DFT results

Al₂Cr (space group P6/mmm) was studied in OFR2, where its volume per atom equals 13.4 Å³/atom.
MgLa2ZrO6 (space group R-3) (+1.5% biaxial strain in the (0001) plane) was studied in MACE-MPA-0 (machine-learned potential), where its volume per atom equals 13.8 Å³/atom.
Within vdW-DF3-opt2, HfBa₂O₄ (space group I4/mmm) is found to have a volume per atom of 16.7 Å³/atom.
Within HSE06+D3, C12H4F4Cl2Se2 (space group P-1) (-0.5% uniaxial strain along [010]) is found to have a volume per atom of 14.0 Å³/atom.
Al₃Ni₂ (space group I4/mmm) (-2.4% uniaxial deformation along [100]) was studied in PET-OMat-S (machine-learned potential), where its volume per atom equals 12.7 Å³/atom.
Within HSEsol, Rh7Ag (space group Fm-3m) (+2.4% biaxial strain in the (001) plane) is found to have a volume per atom of 13.9 Å³/atom.
ZnHg₂MgTe₄ (space group R3m) was studied in MACE-MPA-0 (machine-learned potential), where its volume per atom equals 34.6 Å³/atom.
Within HSE12s, Ni₂Co₃AgTa₂ (space group Cmmm) is found to have a volume per atom of 12.5 Å³/atom.